DFT results

MgO, N dopant on an O site, charge +2, spin 1/2, about C2v symmetry, nucleus: Mg with 5 O at 2.01 to 2.11 Å and 1 N at 2.33 Å, 2.33 Å from the atom with the most spin, mean of 2 alike
functional: r2SCAN on HSE06 geometries
remark: this charge is never the stable one; the isotropic part lacks core polarization
²⁵Mg isotropic hyperfine coupling constant: -0.26 MHz
anisotropic ²⁵Mg hyperfine coupling constant b (A∥ = a + 2b): -0.97 MHz